Simulation summary

Task: estimate the DD-RSH-CAM result for a substitutional Mn impurity at the Si site ($\mathrm{Mn_{Si}}$) in β-Si$_{3}$N$_{4}$ (remark: this method missed its lab check on levels).
Answer: emission bandwidth at 300 K for electron capture by a center of charge -1 0.75 eV

Q: What does HSE06 hybrid DFT give for a substitutional Mo impurity at the Y site ($\mathrm{Mo_{Y}}$) in cubic Y$_{2}$O$_{3}$ [Ia$\bar{3}$] (Wyckoff 8a site, 6-fold coordinated by O, mean neighbour distance 2.28 Å)?
A: The emission bandwidth at 300 K for electron capture by a center of charge +2 is 0.73 eV.

Q: What does DD-RSH-CAM give for a substitutional La impurity at the Al site ($\mathrm{La_{Al}}$) in yttrium aluminum garnet (Y$_{3}$Al$_{5}$O$_{12}$) (Wyckoff 16a site, 6-fold coordinated by O, mean neighbour distance 1.92 Å) (remark: the carriers may be the host's own)?
A: The emission bandwidth at 300 K for electron capture by a center of charge +1 is 0.87 eV.

Q: What does DD-RSH-CAM give for a substitutional Be impurity at the Si site ($\mathrm{Be_{Si}}$) in Si$_{2}$ON$_{2}$ [Cmc2$_{1}$]?
A: The emission bandwidth at 300 K for electron capture by a center of charge -1 is 0.86 eV.

Task: estimate the DD-RSH-CAM result for interstitial Mg ($\mathrm{Mg_{i}}$) in α-Al$_{2}$O$_{3}$ (remark: a lower state may be missing; this method missed its lab check on levels).
Answer: emission bandwidth at 300 K for hole capture by a center of charge +1 1.08 eV

Q: What does DD-RSH-CAM give for Rh on Zr's site in ZrO2 [Pca21]?
A: The emission bandwidth at 300 K for hole capture by a center of charge -2 is 0.77 eV.

Q: What does DD-RSH-CAM give for a substitutional Cl impurity at the N site ($\mathrm{Cl_{N}}$) in ordered Ga$_{0.125}$Al$_{0.875}$N [Cm] (ordered alloy, site 4b, coordination 3 Al + 1 Ga, mean host bond length 1.90 Å)?
A: The emission bandwidth at 300 K for hole capture by a center of charge +1 is 0.75 eV.

Task: estimate the HSE06 hybrid DFT result for interstitial W ($\mathrm{W_{i}}$) in hafnium oxide (HfO$_{2}$) [Pca2$_{1}$] (remark: a lower state may be missing; a charge may not be stable; this method missed its lab check on levels).
Answer: emission bandwidth at 300 K for electron capture by a center of charge +4 0.69 eV

Task: estimate the HSE06 hybrid DFT result for interstitial C ($\mathrm{C_{i}}$) in zinc-blende BP (remark: a lower state may be missing; this method missed its lab check on levels).
Answer: emission bandwidth at 300 K for electron capture by a center of charge +1 0.27 eV

Q: What does DD-RSH-CAM give for interstitial Ti in ferroelectric LiTaO3 [R3c] (remark: a lower state may be missing; the guest may have taken a host atom's site; this method missed its lab check on levels)?
A: The emission bandwidth at 300 K for hole capture by a center of charge +3 is 0.79 eV.

Q: What does HSE06 hybrid DFT give for a substitutional Si impurity at the Se site ($\mathrm{Si_{Se}}$) in zinc selenide (ZnSe)?
A: The emission bandwidth at 300 K for hole capture by a center of charge -1 is 0.35 eV.

Task: estimate the HSE06 hybrid DFT result for a substitutional Ag impurity at the Al site ($\mathrm{Ag_{Al}}$) in ordered In$_{0.25}$Al$_{0.75}$P [P$\bar{4}$3m] (ordered alloy).
Answer: emission bandwidth at 300 K for electron capture by a center of charge -1 0.24 eV

Q: What does HSE06 hybrid DFT give for a substitutional Si impurity at the N site ($\mathrm{Si_{N}}$) in ordered In$_{0.125}$Al$_{0.875}$N [Cm] (atomically ordered alloy, substitution at the 2a Wyckoff site, 4 neighbouring Al atoms, average site–Al distance 1.94 Å) (remark: not checked against measurements)?
A: The emission bandwidth at 300 K for hole capture by a center of charge -1 is 0.53 eV.

Task: estimate the HSE06 hybrid DFT result for a substitutional Cr impurity at the Al site ($\mathrm{Cr_{Al}}$) in yttrium aluminum nitride (YAl$_{3}$N$_{4}$) [Cm] (atomically ordered alloy, substitution at the 2a Wyckoff site, 4 neighbouring N atoms, average site–N distance 1.95 Å) (remark: this method missed its lab check on levels).
Answer: emission bandwidth at 300 K for electron capture by a center of charge +1 0.66 eV

Task: estimate the HSE06 hybrid DFT result for a substitutional Ru impurity at the Sr site ($\mathrm{Ru_{Sr}}$) in cubic SrTiO$_{3}$.
Answer: emission bandwidth at 300 K for hole capture by a center of charge +1 0.63 eV

Task: estimate the DD-RSH-CAM result for a substitutional W impurity at the Al site ($\mathrm{W_{Al}}$) in aluminum nitride (AlN).
Answer: emission bandwidth at 300 K for electron capture by a center of charge +2 0.69 eV

Task: estimate the DD-RSH-CAM result for a substitutional C impurity at the Zr site ($\mathrm{C_{Zr}}$) in ordered Hf$_{0.5}$Zr$_{0.5}$O$_{2}$ [P2$_{1}$] (ordered alloy) (remark: a charge may not be stable).
Answer: emission bandwidth at 300 K for electron capture by a center of charge +1 0.76 eV

Task: estimate the DD-RSH-CAM result for a substitutional Cr impurity at the Ti site ($\mathrm{Cr_{Ti}}$) in anatase TiO$_{2}$ (remark: a charge may not be stable; this method missed its lab check on levels).
Answer: emission bandwidth at 300 K for electron capture by a center of charge 0 0.79 eV

Q: What does HSE06 hybrid DFT give for interstitial Ag ($\mathrm{Ag_{i}}$) in 4H-SiC (remark: a lower state may be missing; this method missed its lab check on levels)?
A: The emission bandwidth at 300 K for electron capture by a center of charge +2 is 0.46 eV.

Q: What does DD-RSH-CAM give for a substitutional P impurity at the Be site ($\mathrm{P_{Be}}$) in wurtzite BeO [P6$_{3}$mc] (remark: a charge may not be stable)?
A: The emission bandwidth at 300 K for hole capture by a center of charge 0 is 1.09 eV.

Task: estimate the HSE06 hybrid DFT result for Ni on Ge's site in GeSi3 [P-4m2] (an ordered alloy) (remark: this method missed its lab check on levels).
Answer: emission bandwidth at 300 K for hole capture by a center of charge -1 0.22 eV

Task: estimate the HSE06 hybrid DFT result for a substitutional La impurity at the Si site ($\mathrm{La_{Si}}$) in HfSiO$_{4}$ [I4$_{1}$/amd] (remark: a charge may not be stable; not checked against measurements).
Answer: emission bandwidth at 300 K for electron capture by a center of charge 0 0.89 eV

Q: What does DD-RSH-CAM give for a substitutional Mo impurity at the Ti site ($\mathrm{Mo_{Ti}}$) in macedonite (PbTiO$_{3}$)?
A: The emission bandwidth at 300 K for electron capture by a center of charge +2 is 0.68 eV.

Q: What does DD-RSH-CAM give for a substitutional Si impurity at the Al site ($\mathrm{Si_{Al}}$) in ordered Sc$_{0.125}$Al$_{0.875}$N [Cm] (ordered-alloy cell, site 4b, N coordination number 4, mean interatomic distance to these N atoms 1.89 Å) (remark: a lower state may be missing; a charge may not be stable; this method missed its lab check on levels)?
A: The emission bandwidth at 300 K for hole capture by a center of charge 0 is 0.78 eV.